{"formula": "Rb3UPu3S8", "sg": "R-3m, #166", "xc": "r2SCAN+rVV10", "mean atomic volume [Å3/atom]": 30.0}
{"formula": "Pa2Am4O11", "sg": "C2, #5", "xc": "r2SCAN", "mean atomic volume [Å3/atom]": 14.4}